First-principles data

TiNbNi2Zn2, (10-10) film, ~15 Å thick, outermost Ni replaced by Pt | LDA | density of states N(E) averaged over approximately E_F ± 0.2 eV 0.712 states/eV per atom
RhNi3 [Pmmn, #59], (001)-oriented surface, film 8.8 angstroms in thickness | GGA-PBEsol | density of states N(E) averaged over approximately E_F ± 0.2 eV 1.611 states/eV per atom | spin polarisation near the Fermi level -62.44 % | maximum site-projected spin moment 0.829 Bohr magnetons
YTaAl [P4/nmm, #129] | GGA-PBEsol | density of states N(E) averaged over approximately E_F ± 0.2 eV 0.910 states/eV per atom | VRH shear modulus G 28.09 GPa | E_Hill 76.11 GPa | c11 107.3 GPa | c12 100.7 GPa | c13 57.44 GPa
NaBa2RuO6 [Fm-3m, #225], (110)-oriented surface, film 11.6 angstroms in thickness | r²SCAN | density of states N(E) averaged over approximately E_F ± 0.2 eV 0.390 states/eV per atom | spin polarisation near the Fermi level 99.44 % | maximum site-projected spin moment 0.694 Bohr magnetons
Au4Al3 [I4/mmm, #139], (110)-oriented surface, film 12.2 angstroms in thickness | r2SCAN+SOC (remark: doubtful) | density of states N(E) averaged over approximately E_F ± 0.2 eV 0.296 states/eV per atom
Sc3CoZn2 [P4/mmm, #123] | r²SCAN | density of states N(E) averaged over approximately E_F ± 0.2 eV 0.561 states/eV per atom | spin polarisation near the Fermi level 7.99 % | VRH shear modulus G 54.60 GPa | E_Hill 135.3 GPa | c11 147.6 GPa | c12 49.95 GPa
TiPtPdAu [I-4m2, #119], (100)-oriented surface, film 3.9 angstroms in thickness | r²SCAN | density of states N(E) averaged over approximately E_F ± 0.2 eV 0.908 states/eV per atom
NiCu4Al2 [R3m, #160] | HSE | density of states N(E) averaged over approximately E_F ± 0.2 eV 0.234 states/eV per atom
Nb2CN [P6_3/mmc, #194], (11-20)-oriented surface, film 7.8 angstroms in thickness | r2SCAN+SOC | density of states N(E) averaged over approximately E_F ± 0.2 eV 0.513 states/eV per atom
YB2C [Pbam], (010) surface, 6.8 Å film | MS-PBEl | density of states N(E) averaged over approximately E_F ± 0.2 eV 0.335 states/eV per atom
Ni5Ge [C2/m, #12], (100)-oriented surface, film 7.4 angstroms in thickness | HISS (remark: doubtful: the run may have ended in a false, metastable or unconverged electronic or spin state) | density of states N(E) averaged over approximately E_F ± 0.2 eV 0.193 states/eV per atom | spin polarisation near the Fermi level 25.68 % | maximum site-projected spin moment 0.943 Bohr magnetons
CrRu3 [Imm2, #44], (100)-oriented surface, film 6.7 angstroms in thickness | r2SCAN+rVV10 (remark: doubtful: the cells may be in different spin or electronic states, so their differences needn't come from the stated change) | density of states N(E) averaged over approximately E_F ± 0.2 eV 1.004 states/eV per atom
TiCo2Al3 [P4/mmm, #123], (110)-oriented surface, film 4.0 angstroms in thickness | PBEsol+SOC | density of states N(E) averaged over approximately E_F ± 0.2 eV 0.762 states/eV per atom | maximum site-projected spin moment 0.647 Bohr magnetons | highest atom-resolved orbital moment m_L in absolute value 0.062 Bohr magnetons
IrIn3 [Pnma], (010) surface, 8.3 Å film | HSE (remark: doubtful) | density of states N(E) averaged over approximately E_F ± 0.2 eV 0.372 states/eV per atom
ordered SnS0.5SeTe0.5 [Imm2, #44], (110)-oriented surface, film 5.4 angstroms in thickness | GGA-PBEsol | density of states N(E) averaged over approximately E_F ± 0.2 eV 0.198 states/eV per atom
SrNiGe2 [Cmcm, #63] | GGA-PBEsol | density of states N(E) averaged over approximately E_F ± 0.2 eV 0.506 states/eV per atom
Hf2AlC MAX phase [P63/mmc], (11-20) surface, 8.1 Å film | r2SCAN+SOC | density of states N(E) averaged over approximately E_F ± 0.2 eV 0.638 states/eV per atom
YCu2As2 [P-3m1, #164] | r2SCAN+SOC | density of states N(E) averaged over approximately E_F ± 0.2 eV 0.453 states/eV per atom
Ti4GaC2Se [P-6m2, #187] | HSE | density of states N(E) averaged over approximately E_F ± 0.2 eV 0.200 states/eV per atom
magnesium germanide [P-62m, #189] | r²SCAN | density of states N(E) averaged over approximately E_F ± 0.2 eV 0.177 states/eV per atom
TaW4 [I4/m, #87], (100)-oriented surface, film 14.2 angstroms in thickness | r²SCAN | density of states N(E) averaged over approximately E_F ± 0.2 eV 0.581 states/eV per atom
Ni2Al5 [C2/c, #15], (001)-oriented surface, film 16.5 angstroms in thickness | TASK | density of states N(E) averaged over approximately E_F ± 0.2 eV 0.317 states/eV per atom
MoCuAl4 [P4/mmm, #123], (101)-oriented surface, film 10.1 angstroms in thickness | r²SCAN | density of states N(E) averaged over approximately E_F ± 0.2 eV 0.617 states/eV per atom
NiCu3 [P4/mmm, #123], (110)-oriented surface, film 8.8 angstroms in thickness | HISS | density of states N(E) averaged over approximately E_F ± 0.2 eV 0.296 states/eV per atom
ordered Ga0.6Al0.4P0.4Sb0.6 [R3m, #160] | vdW-DF2 | density of states N(E) averaged over approximately E_F ± 0.2 eV 0.034 states/eV per atom
LaPdHg [P-62m, #189], (10-10)-oriented surface, film 6.7 angstroms in thickness | SCAN+rVV10 (remark: doubtful) | density of states N(E) averaged over approximately E_F ± 0.2 eV 0.657 states/eV per atom
Pd2Au2Al [I4/mmm, #139], (001)-oriented surface, film 9.0 angstroms in thickness | HISS | density of states N(E) averaged over approximately E_F ± 0.2 eV 0.226 states/eV per atom
vanadium tetraphosphide [C2/c, #15], (001)-oriented surface, film 8.1 angstroms in thickness | GGA-PBEsol | density of states N(E) averaged over approximately E_F ± 0.2 eV 0.591 states/eV per atom
TaAsTe [Immm, #71], (100)-oriented surface, film 7.1 angstroms in thickness | r²SCAN | density of states N(E) averaged over approximately E_F ± 0.2 eV 0.586 states/eV per atom
CeRh2B2C [I4/mmm, #139], (100)-oriented surface, film 5.7 angstroms in thickness | BEEF-vdW (remark: doubtful: the average over energy may be far from the value at the Fermi level itself, and can even change the other way) | density of states N(E) averaged over approximately E_F ± 0.2 eV 1.982 states/eV per atom
Ca4YSe5 [I4/mmm, #139], (110)-oriented surface, film 11.6 angstroms in thickness | HISS | density of states N(E) averaged over approximately E_F ± 0.2 eV 0.144 states/eV per atom
Ni3In4 [C2/m, #12], (001)-oriented surface, film 14.7 angstroms in thickness | HSE | density of states N(E) averaged over approximately E_F ± 0.2 eV 0.401 states/eV per atom